DFT results

formula; system; functional; remark; average F–C ICOHP of added F bonded to 1 C [eV]; mean F-C bond order (ICOBI) for added F bonded to 1 C
initially bare diamond(100), with symmetric dimers (2×1), after adsorbing 4.0 HF per nm²; in-plane supercell area: 1.01 nm2; r2SCAN+rVV10; "from a provisional projection; r2SCAN+rVV10's magnetism here may be an artefact"; -11.95; 0.87